DFT results

* Hf0.5Zr0.5O2 in the tetragonal P42/nmc structure with Co replacing 6.25% of the cations, charge-balanced by vacancies on 3.12% of the O sites, fully relaxed, single Hf15Zr15Co2O62 SQS: r2SCAN+rVV10 effective coordination number of Co 5.0, average bond distance of Co to its bonded neighbors 2.068 angstrom, effective coordination number of Hf 6.5, average bond distance of Hf to its bonded neighbors 2.129 angstrom, effective coordination number of Zr 6.9, average bond distance of Zr to its bonded neighbors 2.157 angstrom